Calculated properties

We ran DFT-r2SCAN on TiFeAl (No. 63) and found that its CIE 1976 lightness is 76, its a* is 1, its b* (CIELAB color) is 0.00 and its CIELAB chroma is 1. We ran DFT-r2SCAN on Y2AgAu (No. 225) and found that its unscreened intraband plasma energy is 4.50 eV, its ħω of the lowest plasmon is 11.72 eV, its localised surface plasmon Q factor (−ε_1/ε_2) for 633 nm light is 0.64, its absorptance averaged over the solar spectrum in the opaque limit is 39 %, its T_vis of a 10 nm film is 57 % and its average interband contribution to Im(ε) in the 800–2500 nm range is 28. We ran DFT-r2SCAN on Sc4GeC2As (No. 187) and found that its heat of formation is -0.86 eV/atom. When LiV2F10·2H2O (No. 1) is calculated with r2SCAN+U+rVV10, the heat of formation is -2.36 eV/atom. When YNi2Ga (Pmma) is calculated with DFT-r2SCAN, the optical reflectivity R at 450 nm is 52 %, the optical reflectivity R at 550 nm is 55 %, the optical reflectivity R at 633 nm is 60 % and the optical reflectivity R at 650 nm is 62 %. We ran DFT-r2SCAN on KRh2O4 (No. 6) and found that its nearest-neighbour bond length d(Rh–O) is 2.00 Å and its nearest-neighbour bond length d(K–O) is 2.69 Å. When TlAgO2 (R-3m) is calculated with DFT-r2SCAN, the electron occupation of the 2p subshell per oxygen atom is 5.0 and the occupied O 2p band center relative to the Fermi level is -2.96 eV. When FeNi4Pt (No. 65) is calculated with DFT-r2SCAN, the average interband contribution to Im(ε) in the 800–2500 nm range is 44.